DFT results

transition-state theory on RPBE//r2SCAN+rVV10 run on α-cristobalite SiO2(101) with 4.9 single silanols per nm², etch step (*O)3Si(SH) + H2O(g) → (*O)3Si(OH) + H2S(g) (H2O replacing SH), 1.63 nm² cell (remark: r2SCAN+rVV10 missed its lab check on barriers; a higher saddle may lie on the way) finished: log10 of the rate of crossing the barrier in s⁻¹ (from the gas at 1 Torr, per free site, 25 °C) = -16.1, log10 of the rate of crossing the barrier in s⁻¹ (from the gas at 1 Torr, per free site, 250 °C) = -8.4, log10 of the rate of crossing the barrier in s⁻¹ (from the gas at 1 Torr, per free site, 600 °C) = -4.2, log10 of the rate constant of crossing the barrier in s⁻¹ (from the adsorbed state, 25 °C) = -11.1, log10 of the rate constant of crossing the barrier in s⁻¹ (from the adsorbed state, 250 °C) = -1.0, log10 of the rate constant of crossing the barrier in s⁻¹ (from the adsorbed state, 600 °C) = 4.3
transition-state theory on HSE06-D3(BJ)//r2SCAN+rVV10 with a ωB97M-V cluster correction run on F-Si(110) surface with each top Si atom singly terminated, etch step (*Si)(*SiF)SiF2 + HF(g) → (*SiF)SiF3 + *SiH (HF breaking the Si-Si back bond; once the site has reacted with 1 F2), simulation box with 1.25 nm² in-plane area (remark: r2SCAN+rVV10 missed its lab check on barriers) finished: log10 of the rate of crossing the barrier in s⁻¹ (from the gas at 1 Torr, per free site, 25 °C) = -16.0, log10 of the rate of crossing the barrier in s⁻¹ (from the gas at 1 Torr, per free site, 250 °C) = -8.1, log10 of the rate of crossing the barrier in s⁻¹ (from the gas at 1 Torr, per free site, 600 °C) = -3.9, log10 of the rate constant of crossing the barrier in s⁻¹ (from the adsorbed state, 25 °C) = -10.5, log10 of the rate constant of crossing the barrier in s⁻¹ (from the adsorbed state, 250 °C) = -1.1